First-principles data

## indium monoantimonide (InSb) (#63)
MN12-SX results
density of states within about 0.4 eV of the Fermi level: 0.345 states/eV per atom

## Pt2Se3S (P-3m1)
rev-vdW-DF2 results
density of states within about 0.4 eV of the Fermi level: 0.258 states/eV per atom
energy of mixing from PtSe2 and PtS2 in the P-3m1 structure: 5.940 meV/atom

## NbRhSi (#62), gold incorporated on the rhodium sublattice (Au_{Rh}), 1 in 8
DFT-PBEsol results
density of states within about 0.4 eV of the Fermi level: 0.444 states/eV per atom

## Cu3Sn (P63/mmc)
DFT-r2SCAN results
density of states within about 0.4 eV of the Fermi level: 0.254 states/eV per atom

## GeSiCSn (Pm), neutral Ge vacancy (next to 1 Si and 3 Sn), 32-atom cell
DFT-HSE06 results
density of states within about 0.4 eV of the Fermi level: 0.078 states/eV per atom

## La2Ni3GaGe4 (P-4m2)
r²SCAN+rVV10 results
density of states within about 0.4 eV of the Fermi level: 0.406 states/eV per atom

## MgSnZr6 (#187), neutral missing zirconium atom (V_{Zr}) (site 1 of 2), 24-atom cell
DFT (LDA) results
density of states within about 0.4 eV of the Fermi level: 1.062 states/eV per atom

## L12 Fe3Ge, indium incorporated on the germanium sublattice (In_{Ge}), 1 in 8
DFT-r2SCAN results
density of states within about 0.4 eV of the Fermi level: 0.481 states/eV per atom
spin polarisation near the Fermi level: -6.63 %
net spin moment of the cell: 59.71 μB
largest spin moment on one atom: 2.596 μB